DFT results

Task: estimate the r2SCAN+rVV10 result for Ge5F12 (P21/c).
Answer: elastic constant (C11) 46.9 GPa, elastic constant (C12) 11.8 GPa, elastic constant (C13) 9.6 GPa, elastic constant (C22) 44.7 GPa, elastic constant (C23) 9.5 GPa and elastic constant (C33) 31.7 GPa

Task: estimate the r2SCAN+rVV10 result for AgCuCl$_{4}$ (C2/c, #15).
Answer: distance to the next valence band of its spin 0.00 eV

Task: estimate the r2SCAN+rVV10 shifted to the HSE06 gap result for BaCu2P2Se6 (P-1).
Answer: calculated onset above band gap 0.25 eV, onset of direct absorption at 10 per μm 2.64 eV, direct absorption at 589 nm 0.00 per μm and efficiency of an ideal solar cell 0.5 μm thick by direct absorption 15.3 %

Q: What does r2SCAN+rVV10 give for C$_{13}$H$_{11}$ClO$_{3}$ (P2$_{1}$, #4)?
A: The elastic constant (C46) is -3.4 GPa.